L21 CuRh2Sn; DFT (r2SCAN); centre of the filled Cu d states -2.33 eV
Cu4Pd4Pt3 in C2/m, #12; DFT (r2SCAN); centre of the filled Cu d states -2.24 eV
CuInRh2 in Fm-3m, #225; DFT (r2SCAN); centre of the filled Cu d states -2.17 eV